Simulation summary

We ran r²SCAN on the (111) surface of TaSi15C16 in Cm and found that its surface formation energy is 2.48 J m⁻².

We ran r²SCAN on CsBaPS₄ in Pnma and found that its atomic volume is 29.3 Å3/atom.

When Li₄Pd₃Ga intermetallic in R3m is calculated with r²SCAN, the shear modulus is 24 GPa and the tensile modulus is 66 GPa.

We ran r²SCAN on a (102)-oriented Cu₂MgGeTe₄ surface in I4̄2m and found that its E_ads(H) from r2SCAN is -0.39 eV.